Calculated properties

| formula | symmetry | case | method | remark | result |
|---|---|---|---|---|---|
| B2 TiCo | Pm-3m | (110) surface, 8.4 Å film | r²SCAN | doubtful: it includes the strain energy of another functional's geometry | surface energy 2.3 J/m2 |
| zincblende indium monoantimonide | F-43m, cubic | (110) surface, 18.8 Å thin film | PBE+D3(BJ) | doubtful: it includes the strain energy of another functional's geometry | surface energy 0.5 J/m2 |
| Cd9HgS12Zn2 | Cm, monoclinic | - | r²SCAN | - | volume 24 Å³/atom |
| Si6Ta2Zr | C222, orthorhombic | - | GGA-PBE | - | formation energy -0.5 eV/atom |